Computed values

[DFT-r2SCAN] YNi4In6 [I-42m]: Y 4d orbital occupancy per atom = 2.1, centre of gravity of the occupied Y 4d states with respect to the Fermi energy = -2.32 eV, Ni 3d orbital occupancy per atom = 8.9, centre of gravity of the occupied Ni 3d states with respect to the Fermi energy = -1.77 eV, In 5s orbital occupancy per atom = 1.2, centre of gravity of the occupied In 5s states with respect to the Fermi energy = -5.60 eV
[r2SCAN+rVV10] YCl3 [C2/m]: average Bader volume of Y = 13.9 Å³, average Bader volume of Cl = 34.2 Å³
[r2SCAN+rVV10 shifted to the HSE06 gap] Pb₂AcPaS₆ [R3]: direct-transition absorption onset at α = 1 × 10⁴ cm⁻¹ = 2.98 eV, calculated absorption onset energy minus bandgap = 0.29 eV, direct-transition absorption onset at α = 10 × 10⁴ cm⁻¹ = 3.25 eV, optical absorption coefficient for vertical transitions at a wavelength of 589 nm = 0.00 per μm, η_max of an ideal 0.5 μm thick solar cell (direct transitions only) = 4.2 %
[r2SCAN+rVV10] Ba4GaAs4 [P42/nmc]: Ba 5p orbital occupancy per atom = 6.0, centre of gravity of the occupied Ba 5p states with respect to the Fermi energy = -12.91 eV, Ga 4s orbital occupancy per atom = 1.1, centre of gravity of the occupied Ga 4s states with respect to the Fermi energy = -6.63 eV, Ga 4p orbital occupancy per atom = 2.1, As 4s orbital occupancy per atom = 1.7
[DFT-r2SCAN] FeGeOS [P2₁2₁2₁]: ⟨q_Bader⟩(Fe) = 1.08 e, ⟨q_Bader⟩(Ge) = 1.21 e, ⟨q_Bader⟩(O) = -1.30 e, ⟨q_Bader⟩(S) = -1.00 e
[DFT-r2SCAN] Pd₃Pt₇ [C2/m]: total spin magnetic moment with spin-orbit coupling = 0.00 μB per formula unit
[DFT-r2SCAN] Fe₂MnSi [Fm3̄m]: average Bader volume of Fe = 11.0 Å³, average Bader volume of Mn = 9.5 Å³, average Bader volume of Si = 11.7 Å³
[DFT-r2SCAN] SrMgAl₂Sn [Imm2]: ε′(633 nm) = 11, imaginary part of the dielectric function at 633 nm = 25
[DFT-r2SCAN] HfPt₂Zn [Fm3̄m]: DOS at EF with SOC = 0.44 per eV per atom, cohesion energy calculated with SO coupling = 5.35 eV/atom
[DFT-r2SCAN] TlAg₂GaS₄ [I4̄]: cell volume per atom = 23.6 Å3/atom
[r2SCAN+rVV10] Tl₂POF₅ [I4mm]: electron effective mass in the ab plane = 0.45 m_0, electron effective mass along c = 1.6 m_0
[DFT-r2SCAN] Mn2Hf3S8 [C2/m]: shear modulus = 29.2 GPa, elastic modulus = 75.5 GPa, Poisson's ratio ν = 0.29, density = 5.37 g/cm³, bulk modulus under hydrostatic loading = 56.4 GPa, universal anisotropy index A^U = 1.3
[DFT-r2SCAN] La₃AuGe₂ [Pnma]: average Bader volume of La = 26.0 Å³, average Bader volume of Au = 27.1 Å³, average Bader volume of Ge = 31.4 Å³
[DFT-r2SCAN] FeNi₅Al₂ [Pbam] (remark: metallic, and in good metals electrons carry most of the heat): bulk-to-shear modulus ratio = 2.17, longitudinal wave velocity = 6.48 km s⁻¹, shear-wave speed cs = 3.46 km s⁻¹, mean sound speed = 3.87 km s⁻¹, TD = 514 K, minimum lattice contribution to the thermal conductivity = 1.5 W/(m·K)
[DFT-r2SCAN] Ag₃ReBr₂F₆ [C2/m]: magnetic moment = 0.00 μB/atom
[DFT-r2SCAN] Sc₄Ag [I4/mmm]: volume-normalized absorption cross section of a small nanosphere in water (400–700 nm) = 24 μm²/μm³, volume-normalized absorption cross section of a small nanosphere in water (700–1350 nm) = 7.8 μm²/μm³
[DFT-r2SCAN] CuAu₄Al₂ [R3̄m]: ε2 at 3 eV excluding the intraband (Drude) term = 10, ε2 at 5 eV excluding the intraband (Drude) term = 4.0
[DFT-r2SCAN] Pd₆AlSn [P4/mmm]: volume-normalized absorption cross section of a small nanosphere in water (400–700 nm) = 13 μm²/μm³, volume-normalized absorption cross section of a small nanosphere in water (700–1350 nm) = 3.6 μm²/μm³
[DFT-r2SCAN] ordered Sr₀.₄Ca₀.₆ [Ibam]: resistivity × MFP, worst axis = 52.7 ×10⁻¹⁶ Ω m², current spin polarisation P = -22 %
[DFT-r2SCAN] PdCu₂Al₄ [I4/mmm]: PDOS(EF) of palladium 4d orbitals per eV per atom of Pd = 0.11, PDOS(EF) of copper 3d orbitals per eV per atom of Cu = 0.054, PDOS(EF) of aluminum 3p orbitals per eV per atom of Al = 0.21
[r2SCAN+rVV10] Ta₂CTe₂ [R3̄m]: ⟨q_Bader⟩(Ta) = 1.57 e, ⟨q_Bader⟩(C) = -2.01 e, ⟨q_Bader⟩(Te) = -0.57 e
[r2SCAN+U+rVV10] TiH₂I₃ [P6₃/mmc]: E_f = -0.59 eV/atom
[r2SCAN shifted to the HSE06 gap] Ba₂BiScTi₂O₉ [Cmmm]: refractive index in the long-wavelength limit = 2.37, optical dielectric constant = 5.63, real part of the complex refractive index at 589 nm = 2.48, double refraction at long wavelengths = 0.025, optical anisotropy Δn (589 nm) = 0.028, Abbe number = 18
[DFT-r2SCAN] PdGeSb [P2₁/c]: cell volume per atom = 20.5 Å3/atom